Simulation summary

According to PBEsol on HSE06 geometries, Ni on Si's site in diamond cubic Si (Fd-3m) (charge -2, spin 1, about C3v symmetry) has a sum of Ni atomic spin populations of 0.62 electrons and a sum of Si atomic spin populations of 1.38 electrons.